Simulation summary

Task: estimate the GLLB-SC result for CaSrPb2Se4 in P2/m, #10.
Answer: orientationally averaged effective hole mass (harmonic average) 0.391 m_e

Task: estimate the GGA-PBEsol result for Li3VO4 in P2/c (-1% uniaxial strain along [010]).
Answer: orientationally averaged effective hole mass (harmonic average) 1.364 m_e, E(ε) − E(0) 0.574 meV/atom and applied uniaxial stress (σ > 0 for tension) -1.774 GPa

Task: estimate the TM result for SnAl2Te in I-42d, #122 (cell parameters taken from Al2SnSe).
Answer: orientationally averaged effective hole mass (harmonic average) 0.328 m_e

Q: What does GLLB-SC give for MoNb2O8 in Cmm2, #35?
A: The orientationally averaged effective hole mass (harmonic average) is 2.697 m_e.

Task: estimate the vdW-DF-C09 result for CrFCl2 in Immm (-1% biaxial strain in the (001) plane).
Answer: orientationally averaged effective hole mass (harmonic average) 2.720 m_e, largest local spin magnetic moment μ_spin 2.842 μ_B, E(ε) − E(0) 2.065 meV/atom and mean biaxial stress (tension positive) -1.941 GPa

Q: What does r²SCAN give for BiCu2LaO2S2 in Cmm2, #35 (remark: doubtful)?
A: The orientationally averaged effective hole mass (harmonic average) is 1.578 m_e.

Task: estimate the GGA-PBEsol result for silica (SiO2) in Pnma, #62 (remark: doubtful).
Answer: orientationally averaged effective hole mass (harmonic average) 2.925 m_e

Task: estimate the BEEF-vdW result for KHCl2 in R-3m (remark: doubtful).
Answer: orientationally averaged effective hole mass (harmonic average) 2.164 m_e

Q: What does r2SCAN+rVV10 give for silicon tetrachloride (SiCl4) in I-43m, #217 (external pressure of 0.5 GPa)?
A: The orientationally averaged effective hole mass (harmonic average) is 1.755 m_e and the median optical excitation energy is 10.88 eV.

Task: estimate the GGA-PBEsol result for GaZnNO in Pca21, #29.
Answer: orientationally averaged effective hole mass (harmonic average) 0.537 m_e and median optical excitation energy 7.204 eV

Q: What does GGA-PBEsol give for Bi2LaO4Cl in P4/mmm, #123 (+0.5% equibiaxial strain in (001))?
A: The orientationally averaged effective hole mass (harmonic average) is 1.026 m_e, the median optical excitation energy is 5.969 eV, the E(ε) − E(0) is 0.464 meV/atom and the mean biaxial stress (tension positive) is 1.065 GPa.

Q: What does r²SCAN give for Ga4ZnMnO8 in F-43m, #216 (remark: doubtful)?
A: The orientationally averaged effective hole mass (harmonic average) is 3.558 m_e.

Task: estimate the r²SCAN result for Cd6S2SeTe3 in P3m1, #156.
Answer: orientationally averaged effective hole mass (harmonic average) 0.259 m_e

Q: What does mBJ give for layered perovskite strontium orthotitanate (+1% equibiaxial strain in (001))?
A: The orientationally averaged effective hole mass (harmonic average) is 1.849 m_e.

Q: What does r²SCAN give for ZnHg2Mg2Te5 in I-4m2, #119 (+2% (001) biaxial strain, out-of-plane dimension fixed)?
A: The orientationally averaged effective hole mass (harmonic average) is 0.236 m_e, the E(ε) − E(0) is 6.955 meV/atom and the mean biaxial stress (tension positive) is 1.617 GPa.

Task: estimate the GGA-PBEsol result for AuSbS2 in Pnma, #62 (external pressure of 3 GPa).
Answer: orientationally averaged effective hole mass (harmonic average) 0.776 m_e and median optical excitation energy 2.665 eV